| formula | symmetry | functional | remark | result | lab value |
|---|---|---|---|---|---|
| GaAl(PO4)2 | C2 | HSE06 | - | calculated minimum vertical gap between the valence and conduction bands 6.98 eV; calculated E_g (with SOC) 6.98 eV | - |
| Pr2(HPO3)3·H2O | P21/c | HSE06 | 4f levels left out | calculated minimum vertical gap between the valence and conduction bands 7.45 eV | - |
| FeAsS | P21/c | GW (G0W0 from r2SCAN) | - | calculated minimum vertical gap between the valence and conduction bands 0.99 eV; Z_VBM 0.67; quasiparticle weight at the conduction band minimum 0.68; calculated E_g (with SOC) 0.87 eV; calculated spin-orbit-corrected direct band-gap energy 0.98 eV | band gap = 0.78 eV |
| MnGaCl5 | C2/c | HSE06 | - | calculated minimum vertical gap between the valence and conduction bands 4.60 eV | - |